Calculated properties

- the aqueous equilibrium [RhCl(H2O)5]²⁺ ⇌ [RhCl(OH)(H2O)4]⁺ + H⁺: r2SCAN-D4/SMD//B3LYP-D4 with no outer waters and a literature proton hydration energy (remark: the same calculation in ωB97M-V/SMD missed its lab check; the method's mean absolute error on like measurements is 4.0 log units) dissociation constant (pKa, 25 °C) -1.8
- a bilayer of MoSSe (S-Mo-Se from the bottom) on MoSSe (Se-Mo-S from the bottom) sliding from AbA BcB to AbA CaC stacking, at -2% biaxial strain, sites lettered from the bottom, anions in capitals: rev-vdW-DF2 (remark: the same calculation in r2SCAN+rVV10 missed its lab check; sensitive to the choice of valence shells) shear domain wall width (Frenkel-Kontorova model) 3.98 nm
- amorphous In-Ga-Zn oxide (In:Ga:Zn = 5:1:3), O atom (bonded to 2 In and 1 Ga; 2.68 Å from the defect) at interstitial H (charge -1; as a hydroxyl; nearest metals Zn at 2.6 Å, In at 2.6 Å, Ga at 2.6 Å, Zn at 2.6 Å and Ga at 2.7 Å): r²SCAN (remark: not checked against measurements; a learned potential made the glass; it may ionize in a larger cell; metals trap two of the electrons, and in HSE06 such forms are almost never as stable as charge +1; includes a lasting rearrangement of the glass; without the cell's charged background, about 0.2 eV higher per unit of positive charge; with the core hole its sign may differ) O 1s binding energy shift in the initial-state approximation, relative to the O mean in the pristine film -0.47 eV, initial-state O 1s core-level shift (CLS) from the same atom's binding energy in the pristine structure -0.64 eV
- InP (indium phosphide), scandium incorporated on the indium sublattice neighboring a vacant indium site, at the lowest point of the migration energy curve: HSE06 (remark: a rival form or path lies close; the same calculation in r2SCAN missed its lab check) lowest of the three principal elastic dipole components, charge -3, Fermi level pinned to the VBM (positive = lattice dilation) -8.2 eV, intermediate principal component of the defect elastic dipole in charge state -3, Fermi energy at the valence-band maximum, positive for a defect that expands the host -7.0 eV, elastic dipole tensor, max. principal value (q = -3, E_F at VBM, > 0 for expansion) -6.9 eV
- transition state in the aqueous cleavage of the Si-Cl bond of Si(SiH3)3-Cl (a cluster model of silicon after a halogen's etch) by acid hydrolysis with H3O⁺, 6 further explicit waters, etchant at 1 mol/L, direct path with no adduct; at this point: Si-O forms, Si-Cl breaks and H transfer: ωB97M-V/SMD//B3LYP-D4 Si(central)–Cl(leaving) Wiberg index 0.28, IAO charge on the central Si atom 0.35 e, q_IAO(leaving Cl) -0.68 e, Wiberg index for the partially formed Si-O bond 0.47
- 4H-SiC(0001), with one H on each top Si atom, band of the symmetric N-C stretch of CH3 bonded to N (mixed with the rock of CH3 bonded to N; 3 modes per cell) at the reacting site after the step Si-H* + Hf(NMe2)4 → Si-Hf(NMe2)3* + HNMe2, 1.0 nm² cell: rev-vdW-DF2 (remark: the product may have lower forms) avg. bond length (stretching bonds) 1.458 angstrom
- diffusion of subsurface H toward the Pd(111) surface, 10.1 at./nm² of adsorbed H (6 per simulation cell), weakest-bound atom migrating from the deeper (2.15–4.3 Å) to the shallower (≤ 2.15 Å) subsurface region, most stable site in each, others as surface spectators: BEEF-vdW on rescaled rev-vdW-DF2 geometries (remark: not checked against measurements) overall energy barrier without zero-point correction 0.11 eV
- cyclic adsorbate cyclo[C(CH)CHCHCHCH] on a Rh(100) slab: r2SCAN+rVV10//rev-vdW-DF2 (remark: the same calculation in rev-vdW-DF2 missed its lab check) formation energy relative to CH4(g) and H2(g) 5.13 eV
- HfO2 in Pca21, Al on Hf's site next to interstitial H, charge +1, spin 1/2, about C1 symmetry, nucleus: Hf with 7 O at 2.04 to 2.23 Å, 2.04 Å from the atom with the most spin: PBEsol on HSE06 geometries (remark: a lower, rearranged state exists; the electron may be partly the host's own) net unpaired spin inside the atomic Voronoi polyhedron -0.011 electrons
- Si (silicon), boron at a substitutional site neighboring interstitial manganese, charge 0, Cs but nearly C3v symmetry, local vibrational mode: the 3rd highest of 3: r²SCAN (remark: less sure, as it changed much in a smaller cell) harmonic wavenumber ν̃ 529 cm-1, harmonic wavenumber ν̃ after ¹¹B → ¹⁰B isotope substitution of the defect boron atom 545 cm-1
- α-Al2O3 in R-3c, Ga on Al's site next to interstitial Cu, charge +3, spin 1, about C1 symmetry, nucleus: Cu with 6 O at 1.90 to 1.92 Å and 1 Al at 2.28 Å, part of the defect and with the most spin: DD-PBE0 on HSE06 geometries (remark: not checked against measurements) C_Q(⁶³Cu) 4.33 MHz
- amorphous ternary oxide containing indium and gallium in a mole ratio of 3 to 1, O atom (bonded to 4 In; 2.44 Å from the defect) at two interstitial H from a split H2 (charge 0; as one H on metal and a hydroxyl; the metals nearest to either H are In at 1.9 Å, In at 2.4 Å, Ga at 2.4 Å, In at 2.5 Å and In at 2.9 Å): r²SCAN (remark: such values missed their lab check; a learned potential made the glass) ¹⁷O quadrupole coupling constant (C_Q) 2.48 MHz, quadrupole asymmetry parameter η 0.43
- wurtzite CdSe in P63mc, interstitial Pt: HSE06 (remark: a lower state may be missing; a further charge may be stable; this method missed its lab check) highest stable defect charge state 2 e, lowest stable charge state 0.00 e
- α-cristobalite SiO2(101) at a surface fluorine density of 4.9 nm⁻², ligand transfer F* + AlH(CH3)2 → H* + AlF(CH3)2, which hands H to a top Si atom (originally bonded to 3 O and 1 F), simulation cell with a 1.63 nm² cross-section parallel to the surface: RPBE//r2SCAN+rVV10 (remark: r2SCAN+rVV10 missed its lab check on barriers; a higher saddle may lie on the way) reaction barrier with respect to the adsorbed reactant 0.11 eV, TS energy relative to separated reactants 0.20 eV, E_a,rev (from the adsorbed products) 0.33 eV, highest overall barrier between any state and a later state, with the desorption step counted 0.20 eV
- elementary step SiCl3CH3* → SiCl2CH3* + Cl* at the Co/Si-terminated (110) surface of CoSi2: harmonic transition-state theory on RPBE//rev-vdW-DF2 (remark: the reactant is unbound in this method, so this means little) log10 of the forward rate constant in s⁻¹ at 200 °C 1.3, log10 of the forward rate constant in s⁻¹ at 300 °C 3.1, log10 of the forward rate constant in s⁻¹ at 400 °C 4.4
- RuSi (ruthenium monosilicide) in Pm-3m, no. 221, lithium diffusion by exchange with a vacancy, substitutional on the Si site, paired with V_Si: optB86b-vdW on r2SCAN geometries (remark: the same calculation in r2SCAN missed its lab check; may not be converged with the cell's size) E_a for diffusion at constant c_v 2.49 eV
- N on C's site with added H near the interface of nitrided SiO2 on the polar faces of 4H-SiC, 6.4 Å inside 4H-SiC at interface 1 with nitrided SiO2 (Si face, (0001)): HSE06 (remark: one site in one model; not checked against measurements) E_b vs. free H atom (E_F = E_v + E_g/2 in 4H-SiC, > 0 if bound) 0.48 eV, binding energy with respect to free atomic hydrogen for a Fermi level at the 4H-SiC conduction-band edge (positive means favourable) 2.05 eV
- clean Ru(0001) surface, band of the S-C stretch of CH2 bonded to C and S (one mode per cell) at the reacting site after the step EtSH → SEt* + H* (EtSH dissociates at a bond to H), cell covering 1.0 square nanometres: PBEsol (remark: the product may have lower forms) avg. bond length (stretching bonds) 1.834 angstrom
- F-covered W(110) (0.9 F atoms per nm² on the terrace), etch step *WO + *F → WOF(g) (the W is an adatom, and takes F from the terrace), simulation cell with a 1.13 nm² cross-section parallel to the surface: transition-state theory on RPBE//r2SCAN+rVV10 (remark: not checked against measurements; a higher saddle may lie on the way; the products lie above the transition state; the saddle may be that of another motion) log10 of the rate coefficient for barrier crossing in s⁻¹ at 25 °C 10.5, log10 of the rate coefficient for barrier crossing in s⁻¹ at 250 °C 11.4, log10 of the rate coefficient for barrier crossing in s⁻¹ at 600 °C 12.0
- gaseous ZnEtI, name: ethyliodozinc: binary-encounter-Bethe (BEB) theory on G0W0 levels//ωB97X-D3(BJ) (remark: this method missed its lab check) peak total electron-impact ionisation cross-section 14.5 Å²
- hydroxylated hexagonal La2O3(0001) surface at a coverage of 10.0 OH nm⁻², surface O atom (bonded to H and 3 La, and to Hf of the adsorbate; donating an H bond to N; 0.2 Å below the adsorbate-free surface's top heavy atom) beside the adsorbed product of the step O-Hf(NEtMe)3* + H2O → O-Hf(NEtMe)2(OH)* + HNEtMe (earlier: Hf(NEtMe)4 binds at O-H and loses NEtMe as HNEtMe), areal coverage of 0.83 per square nanometer: r2SCAN on r2SCAN+rVV10 geometries (remark: one of several forms of this termination; the surface is metastable, as it has a lower form; the product may have lower forms; a little less sure, as it converged slowly) QTAIM charge of O in the presence of the core hole, including the hole's charge -0.88 e
- AlN(10-10), with one OH on each top Al and one H on each top N, after adsorbing 8.6 HCl per nm², 0.93 nm² cell: r2SCAN+rVV10 (remark: a rebuilt layer, which a real surface needn't reach; from a provisional projection; the starting surface has a lower form) baseline mean ICOHP per surviving Al–N back bond, prior to modification, surface Al that goes on to bond 1 added Cl -5.44 eV, average Al-N back-bond ICOHP after surface modification (unbroken bonds, surface Al with 1 added Cl) -5.56 eV
- MoS2 (molybdenum disulfide), PKA on the S sublattice, 2H stacking, PKA with 3 bonded Mo, 150-atom cell, 0 K, lattice from r2SCAN+rVV10, launched along [0.7 0.3 -1 0.48] (31° from a bonded neighbour), path 0.8 Å from the S atom 4.4 Å in front: r2SCAN molecular dynamics maximum PKA displacement at a recoil energy of 6.91 eV 0.79 angstrom, maximum PKA displacement at a recoil energy of 11.9 eV 1.01 angstrom, maximum PKA displacement at a recoil energy of 20.6 eV 2.25 angstrom, maximum PKA displacement at a recoil energy of 24.8 eV 2.22 angstrom, maximum PKA displacement at a recoil energy of 29.7 eV 2.51 angstrom, maximum PKA displacement at a recoil energy of 35.7 eV 2.85 angstrom
- hydroxylated monoclinic ZrO2(-111), with 4.5 bridging OH per nm², surface Zr atom (bonded to 6 O; 1.4 Å below the adsorbate-free surface's top heavy atom) beside intact adsorbed NH3, coverage 0.75 per nm²: r2SCAN on r2SCAN+rVV10 geometries (remark: a bond of the surface opens) initial-state Bader charge of Zr (no core hole) 2.64 e, QTAIM charge of Zr in the presence of the core hole, including the hole's charge 2.68 e
- Al2AsSb in P-4m2, no. 115, boron incorporated on the antimony sublattice, alloy with an ordered atomic arrangement: r2SCAN+rVV10 r_min(B–Al), charge state q = -1 2.12 angstrom, B displacement from the ideal lattice site, charge state -1 0.06 angstrom
- reaction Ti(N(CH3)2)3(Cp)* → Ti(N(CH3)2)2(Cp)* + N(CH3)2* on Si-terminated C54-TiSi2(111) precovered with 3.3 N(CH3)2 per nm², 1.82 nm² of surface per periodic cell: rev-vdW-DF2 (remark: this method missed its lab check on clean surfaces' barriers) activation energy from the adsorbed reactant 1.90 eV, transition-state level on the energy profile, with the gas-phase reactant as zero 1.20 eV
- amorphous Si3N4 with 4.3 F and 4.3 NH per nm², etch step (*N)2(*NH)SiF + HF(g) → (*N)2SiF2···*NH2 (HF adding across the Si-N back bond (to *NH)), at the Si that starts bonded to F at 1.59, N at 1.69, N at 1.80 and N at 1.84 Å, 1.16 nm² cell: RPBE//r2SCAN+rVV10 (remark: not checked against measurements; one patch of a glass that a learned potential made; one site of one small amorphous model; the surface is metastable, as it has a lower form) energy change on adsorption of the intact reactant (negative if bound) -0.25 eV
- interfacial N dangling bond backed by three Ga, with F added, in Al2SiO5/GaN(0001), depth 1.2 Å in the GaN, N-polar (000-1) face against Al2SiO5, interface 2: HSE06 (remark: one site in one model; this method missed its lab check) A_iso(14N) of the atom with the highest spin population, q = +1 36.6 MHz
- an extra Co atom in amorphous As2Se3, charge +3, Fermi level at mid-gap, mean over cells' lowest sites: DD-PBE0 on r2SCAN geometries (remark: not checked against measurements; a learned potential made the glass; charge or spin leaves the guest in some cells; an electronic state is unsure; the guest binds to a flaw of the glass in some cells) formation energy with μ_Co set to the energy of an isolated Co atom -2.58 eV
- interstitial O in amorphous Ga-Zn oxide (Ga:Zn = 2:1), at a site where it rests at charge 0 as a peroxide ion, with O bonded to Ga at 1.95 Å, Zn at 2.03 Å, Ga at 2.03 Å, and O bonded to Ga at 1.99 Å, Zn at 2.22 Å: HSE06 (relaxed in HSE06) (remark: a learned potential made the glass; not checked against measurements, and a related check on crystals missed; one site in one model; includes a lasting rearrangement of the glass) E(0/2−) - E_VBM 1.43 eV
- HBr on unterminated Ge(111)-(2×2) adatom/rest-atom surface, molecularly adsorbed at 0.60 per nm²: rev-vdW-DF2//r2SCAN+rVV10 (remark: the same calculation in r2SCAN+rVV10 missed its lab check; at best metastable, as a reacted form is lower in r2SCAN+rVV10) adsorption energy E_ads (negative = exothermic) -0.31 eV
- fragmentation of surface-bound SiFCH3 into CH3 and SiF adsorbates on NiSi(010) (Ni and Si in the terminating layer, unit cell edges b < a < c): rev-vdW-DF2 (remark: this method missed its lab check) activation energy from the adsorbed reactant 0.56 eV